First-principles data

Within HSE06 with spin-orbit coupling, Tl4GeS4 (space group #9) is found to have an overall proportion of VBM spin polarization along one axis from HSE06 of 75 %, a valley splitting at the valence band maximum (HSE06) of 0.000 meV and a Rashba character of the spin texture around the valence band maximum in HSE06 of 22 %.
AuGaSe2 (space group Cc) was studied in HSE06 with spin-orbit coupling, where its overall proportion of VBM spin polarization along one axis from HSE06 equals 65 %, its valley splitting at the valence band maximum (HSE06) equals 0.000 meV and its Rashba character of the spin texture around the valence band maximum in HSE06 equals 91 %.